DFT results

LiNbO3-type ZnTiO3 in R3c, Au substituting for Zn, 1 in 8 by DFT-PBEsol -> net spin moment of the cell 1 μB, largest spin moment on one atom 0.456 μB
Cd2Mg2Se3Te in P3m1, neutral vacancy on the Mg sublattice (next to 4 Se), 32-atom cell by DFT-PBE (remark: doubtful: the moment doesn't fit the electron count, so bands are partly filled on this k-mesh) -> net spin moment of the cell 1.556 μB, largest spin moment on one atom 0.217 μB
B5NP4 in Cm, neutral vacancy on the B sublattice (site 1 of 5), 30-atom cell by PBE+D3(BJ) (remark: doubtful) -> net spin moment of the cell 0.029 μB, largest spin moment on one atom 0.008 μB
willemite-II Si3N4 in I-43d, neutral Si-on-N antisite, 28-atom cell by DFT (LDA) -> net spin moment of the cell 0.999 μB, largest spin moment on one atom 0.169 μB
fluorite CeO2, neutral vacancy on the Ce sublattice, 24-atom cell by DFT-PBE -> net spin moment of the cell 4 μB, largest spin moment on one atom 0.357 μB
CuAu-ordered AlAs2In in P-4m2, neutral vacancy on the As sublattice, 32-atom cell by RPBE (remark: doubtful: the moment doesn't fit the electron count, so bands are partly filled on this k-mesh) -> net spin moment of the cell 0.588 μB, largest spin moment on one atom 0.145 μB
Li2NbO6Ta in R3, Hf-on-Nb substitution, 1 in 4 by DFT-PBEsol -> net spin moment of the cell 0.998 μB, largest spin moment on one atom 0.075 μB
MoSSe in Cm, V substituting for Mo (next to 2 S and 4 Se), 1 in 8 by HSE03 (remark: doubtful) -> net spin moment of the cell 0.500 μB, largest spin moment on one atom 0.407 μB
B1 ClK, Se-on-Cl substitution, 1 in 16 by BLYP -> net spin moment of the cell 0.999 μB, largest spin moment on one atom 0.499 μB
rock-salt OZn in Fm-3m, H-on-O substitution, 25% H by DFT (r2SCAN) (remark: doubtful) -> net spin moment of the cell 0.157 μB, largest spin moment on one atom 0.013 μB
AlAs2Ga in Cm, Hg-on-Ga substitution (site 3 of 3), 1 in 9 by r²SCAN+rVV10 (remark: doubtful) -> net spin moment of the cell 0.245 μB, largest spin moment on one atom 0.034 μB
Si9Ge3N16 in P1, neutral N vacancy (site 6 of 16), 28-atom cell by revTPSS (remark: doubtful: the moment doesn't fit the electron count, so bands are partly filled on this k-mesh) -> net spin moment of the cell 0.500 μB, largest spin moment on one atom 0.084 μB